Task: estimate the HISS result for tetragonal FeRh₃Al₂ (P4/mmm, #123).
Answer: calculated band gap 0.00 eV